Calculated properties

trigonal Tm₂PtO₂S₂Cl₂ (P-3m1) by HSE (remark: 4f levels left out) => theoretical minimum direct energy gap 2.44 eV
orthorhombic LiAu₂ (Immm) by r²SCAN => heat of formation -0.40 eV/atom
CuSbSe2 (Pnma) by a calculation of effective masses (r²SCAN on HSE06+D3's structure, without spin-orbit coupling) => direction-averaged hole mass 0.43 mₑ, DOS effective mass of electrons mde 0.36 mₑ, lightest principal electron mass 0.12 mₑ, m*e along the heaviest axis 1.02 mₑ, energy of the next band above the CBM at the same k-point, relative to the CBM 0.31 eV, density of states effective mass of holes mdh 0.75 mₑ
BaIn2Te4 (Cccm), temperature: 300 by Boltzmann equation in PET-MAD, on a structure that the potential relaxed and DFT didn't => proportion of lattice thermal conductivity due to interband phonon tunnelling at room temperature (Boltzmann transport, machine-learned interatomic potential) 6 %, relative weight of the four-phonon channel in the scattering of phonons that carry heat, from MLIP-based Boltzmann transport at room temperature 9 %, thermal-conductivity-weighted median phonon mean free path at room temperature from the BTE with a machine-learning interatomic potential 23.1 nm
rhombohedral LaHfP₂ (R-3m) by PBEsol, at 300 K with vibrations => atomic volume at room temperature with phonon contributions (PBEsol) 21.46 A^3/atom
monoclinic Cs₂Al₂O₃(O₂) (C2/m) by an optimally tuned hybrid (PBE-based, with a spin-orbit correction) => min. direct gap minus Eg (optimally tuned hybrid DFT) 0.20 eV
rhombohedral Ga₄GeSiS₄ (R3m) by HSE => theoretical minimum direct energy gap 1.29 eV
Ca2Cu2Ga (Immm) by r²SCAN => crystal density 4.49 g/cm³, decomposition energy (negative if stable) -7 meV/atom, E_coh per atom 3.26 eV/atom, N(EF) 0.42 per eV per atom
cubic Sr₃PbS₄ (Pm-3m) by r²SCAN => magnetization M 0.00 μ_B/atom
LuMgF5 (P212121) by r²SCAN => V/N 11.2 A^3/atom
tetragonal CsTiF₅ (P4/m) by r²SCAN => high-frequency relative permittivity 2.22, lowest optical phonon frequency ω_opt(Γ) 38 cm^-1, maximum phonon frequency ω_max at Γ (with NAC) 730 cm^-1, wavenumber of the lowest infrared-active vibration 71 cm^-1, zero-frequency birefringence 2.62
ilmenite sodium metaantimonate (R-3) by HSE => theoretical energy band gap 4.69 eV; vs experiment: band gap 3.6 eV (ilmenite)
trigonal InGaCl₆ (P312) by HSE => theoretical minimum direct energy gap 5.17 eV
triclinic LiGaF₃ (P-1) by r²SCAN => V/N 12.6 A^3/atom
tetragonal CsAgCl₃ (I4/mmm) by vdW-DF3-opt2 => magnetization M 0.00 μ_B/atom
monoclinic Na₂VO₂N (C2/c) by r²SCAN+rVV10 => V/N 13.1 A^3/atom